Computed values

PBEsol on r²SCAN geometries run on Ti in P63/mmc, Pd migration by the interstitial mechanism (remark: not checked against measurements; a lower path may be missing) finished: transition-state solution energy of Pd, highest saddle, vs. elemental bulk Pd = 1.55 eV
HSE06+rVV10 on r²SCAN+rVV10 geometries run on isolated Zr atom on substrate-free 1T-SnS2 single layer with a cross-layer S vacancy pair on nearest-neighbour top and bottom sites (remark: the same calculation in r2SCAN+rVV10 missed its lab check; a lower state that displaces an atom of the sheet isn't counted) finished: binding strength at the deepest site, measured from the isolated atom (positive if bound) = 7.90 eV, lowest-energy-site energy with respect to an adatom on the pristine monolayer = -1.74 eV
G0W0@ωB97X-D3(BJ)//ωB97X-D3(BJ) run on gaseous CH2OH, name: hydroxymethyl radical (remark: not checked against measurements) finished: BE of occupied level 7 (levels counted from the highest, degeneracies grouped) = 18.3 eV, BE of occupied level 8 (levels counted from the highest, degeneracies grouped) = 21.8 eV, BE of occupied level 9 (levels counted from the highest, degeneracies grouped) = 22.6 eV, BE of occupied level 10 (levels counted from the highest, degeneracies grouped) = 33.1 eV
DD-RSH-CAM run on cubic ordered Ga0.875Al0.125As in F-43m, cubic, Mn substitutional on Ga (Mn_{Ga}), an ordered alloy, on the 4a site with 4 As neighbours at a mean 2.46 Å finished: shortest Mn–As bond length, q = 0 = 2.52 angstrom, off-center displacement of Mn (charge state 0) = 0.04 angstrom, shortest Mn–As bond length, q = -1 = 2.53 angstrom, off-center displacement of Mn (charge state -1) = 0.03 angstrom
G0W0@ωB97X-D3(BJ)//ωB97X-D3(BJ) run on gaseous SiF3(NiPr2), name: (diisopropylamino)trifluorosilane finished: BE of occupied level 7 (levels counted from the highest, degeneracies grouped) = 14.7 eV, BE of occupied level 8 (levels counted from the highest, degeneracies grouped) = 15.0 eV, BE of occupied level 9 (levels counted from the highest, degeneracies grouped) = 15.2 eV, BE of occupied level 10 (levels counted from the highest, degeneracies grouped) = 15.3 eV, BE of occupied level 11 (levels counted from the highest, degeneracies grouped) = 15.4 eV, BE of occupied level 12 (levels counted from the highest, degeneracies grouped) = 15.5 eV
r²SCAN run on amorphous In-Ga-Zn oxide (In:Ga:Zn = 3:1:1), O atom (bonded to 2 In and 1 Ga at 1.83 to 2.35 Å), defect-free, quenched sample 7 (remark: such values missed their lab check; a learned potential made the glass) finished: ¹⁷O quadrupolar coupling constant C_Q = 5.71 MHz, η_Q = 0.02
HSE run on GaN, P substitutional on N next to a Li substitutional on Ga (P_{N}–Li_{Ga}), in its lowest form at each charge (remark: not checked against measurements) finished: (-1/-2) charge transition level above the VBM at -1.5% hydrostatic volume change = 2.005 eV, (-1/-2) charge transition level above the VBM at +1.5% hydrostatic volume change = 1.929 eV, Fermi level above E_V at which the stable charge state changes between -1 and -2, with -2% biaxial strain in the (001) plane = 1.803 eV, Fermi level above E_V at which the stable charge state changes between -1 and -2, with +2% biaxial strain in the (001) plane = 1.948 eV, ε(-1/-2) − E_VBM under [100] uniaxial stress at -1% strain = 1.903 eV, ε(-1/-2) − E_VBM under [100] uniaxial stress at +1% strain = 1.952 eV
harmonic transition-state theory on RPBE//rev-vdW-DF2 run on surface reaction NH3(ads) → NH2(ads) + H(ads) on Ir(211) precovered with 1.6 ethylcyclopentadienyl groups per nm², 1.82 nm² cell (remark: any barrier to entering the layer is left out) finished: log10(reaction probability per collision from the gas) at 300 °C, site blocking by the layer ignored = -4.6